Calculated properties

When a surface Ru atom (bonded to 6 Al and 4 Ru, and to 2 C and Ru of the adsorbate; 0.3 Å above the adsorbate-free surface's top heavy atom) beside reacted RuCp2 (split into C10H9Ru (on Al and Ru) and H (on Ru)) on bare RuAl (110) substrate (adsorbed at an areal density of 1.00/nm²) is calculated with r2SCAN ΔSCF on r2SCAN+rVV10 geometries (remark: its lab check passed, but had no case like this; its calibration, in a metal, may not carry over; other products may be lower), the core-level Ru 3d5/2 binding energy (from the Fermi level, calibrated to one measured line) is 279.13 eV.

We ran PBEsol ΔSCF on r2SCAN+rVV10 geometries on a surface Ru atom (bonded to 9 Ru, and to Cl of the adsorbate; level with the adsorbate-free surface's top heavy atom; one of 9 alike) beside reacted GeCl4 (split into ClGe (on Ru) and 3 × Cl (on Ru)) on bare Ru(0001) (coverage 0.99 per nm²) (remark: its lab check passed, but had no case like this; other products may be lower) and found that its core-level Ru 3d5/2 binding energy (from the Fermi level, calibrated to one measured line) is 279.79 eV and its core-level Ru 3d5/2 binding-energy shift (relative to the substrate's own line) is -0.20 eV.

When a Ru atom (bonded to 7 C) of intact adsorbed tricarbonyl(2,3-dimethylbutadiene)ruthenium on hydroxylated monoclinic HfO$_2$ (-111) facet with 2.3 terminal OH and 2.3 μ-OH groups per nm² (adsorbed at an areal density of 0.76/nm²) is calculated with PBEsol ΔSCF on r2SCAN+rVV10 geometries (remark: its lab check passed, but had no case like this; its calibration, in a metal, may not carry over; less sure for a transition metal in a compound), the core-level Ru 3d5/2 binding energy (from the vacuum level of the adsorbate-free surface, calibrated to one measured line) is 287.22 eV.